First-principles data

BaNiC2 (P41); hybrid DFT (HSE06); theoretical minimum direct band gap: 1.97 eV
Li3GaH (Pm-3m); DFT (r2SCAN); net magnetization: 0.0 μ_B/atom